[DFT (r2SCAN)] RhZn2Ge [P63/mmc]: average imaginary part of the interband relative permittivity (800–2500 nm) = 12
[DFT (r2SCAN)] orthorhombic Ga3RhSc2YGe2 [Amm2]: average imaginary part of the interband relative permittivity (800–2500 nm) = 17
[DFT (r2SCAN)] orthorhombic Pt2Pd3V [Cmmm]: average imaginary part of the interband relative permittivity (800–2500 nm) = 63
[DFT (r2SCAN)] rhombohedral Cd3AgCa4 [R-3m]: average imaginary part of the interband relative permittivity (800–2500 nm) = 8.3
[DFT (r2SCAN)] ZrZnSi [P-6m2]: average imaginary part of the interband relative permittivity (800–2500 nm) = 35
[DFT (r2SCAN)] orthorhombic AlGaBa3Si2 [Imm2]: average imaginary part of the interband relative permittivity (800–2500 nm) = 9.8
[DFT (r2SCAN)] hexagonal Ga3IrCa3Ge2 [P-62m]: average imaginary part of the interband relative permittivity (800–2500 nm) = 16
[DFT (r2SCAN)] tetragonal Hf2GeSb3 [P-4m2]: average imaginary part of the interband relative permittivity (800–2500 nm) = 22
[DFT (r2SCAN)] rhombohedral Pt7Pd2Sr3 [R-3m]: average imaginary part of the interband relative permittivity (800–2500 nm) = 41
[DFT (r2SCAN)] rhombohedral Al2Hf5C3 [R-3m]: average imaginary part of the interband relative permittivity (800–2500 nm) = 22
[DFT (r2SCAN)] hexagonal V6Ge2P [P-62m]: average imaginary part of the interband relative permittivity (800–2500 nm) = 34
[DFT (r2SCAN)] Am2O2Se [P-3m1]: average imaginary part of the interband relative permittivity (800–2500 nm) = 8.2
[DFT (r2SCAN)] tetragonal Al4Au2LaSi [P4/nmm]: average imaginary part of the interband relative permittivity (800–2500 nm) = 30
[DFT (r2SCAN)] trigonal Ta3C2 [P-3m1]: average imaginary part of the interband relative permittivity (800–2500 nm) = 34
[DFT (r2SCAN)] Pd9Cu2Zn [P4/mmm]: average imaginary part of the interband relative permittivity (800–2500 nm) = 38
[DFT (r2SCAN)] tetragonal Pt9Zr2Sb [P4/mmm]: average imaginary part of the interband relative permittivity (800–2500 nm) = 26
[DFT (r2SCAN)] tetragonal InNi2Ce2 [P4/mbm]: average imaginary part of the interband relative permittivity (800–2500 nm) = 40
[DFT (r2SCAN)] La2YAlO [P4/mmm]: average imaginary part of the interband relative permittivity (800–2500 nm) = 27
[DFT (r2SCAN)] monoclinic BiSc6Sb3As2 [C2/m]: average imaginary part of the interband relative permittivity (800–2500 nm) = 12
[DFT (r2SCAN)] monoclinic Zn2Cu6Pt [C2/m]: average imaginary part of the interband relative permittivity (800–2500 nm) = 35
[DFT (r2SCAN)] YHfGa3 [Cmcm]: average imaginary part of the interband relative permittivity (800–2500 nm) = 25
[DFT (r2SCAN)] Y3Rh9Si2Sb3 [P-62m]: average imaginary part of the interband relative permittivity (800–2500 nm) = 31
[r2SCAN+rVV10] orthorhombic InSr2As2 [Cmc2_1]: average imaginary part of the interband relative permittivity (800–2500 nm) = 4.0
[DFT (r2SCAN)] Ba2Ir3Al9 [Cmcm]: average imaginary part of the interband relative permittivity (800–2500 nm) = 20
[DFT (r2SCAN)] orthorhombic Sc4SiS2 [Cmcm]: average imaginary part of the interband relative permittivity (800–2500 nm) = 25
[DFT (r2SCAN)] tetragonal GaPd6Fe [P4/mmm]: average imaginary part of the interband relative permittivity (800–2500 nm) = 47
[DFT (r2SCAN)] orthorhombic PdLaCaSi3 [Fmmm]: average imaginary part of the interband relative permittivity (800–2500 nm) = 21
[DFT (r2SCAN)] hexagonal Zr4SbAsP2 [P-6m2]: average imaginary part of the interband relative permittivity (800–2500 nm) = 35
[DFT (r2SCAN)] orthorhombic Zn2La2Ge3 [Cmcm]: average imaginary part of the interband relative permittivity (800–2500 nm) = 43
[DFT (r2SCAN)] monoclinic AgSrGe2 [P2_1/m]: average imaginary part of the interband relative permittivity (800–2500 nm) = 15
[DFT (r2SCAN)] tetragonal Au5AgSi [P4/mmm]: average imaginary part of the interband relative permittivity (800–2500 nm) = 32
[DFT (r2SCAN)] tetragonal Fe2ZrSiP [I4mm]: average imaginary part of the interband relative permittivity (800–2500 nm) = 32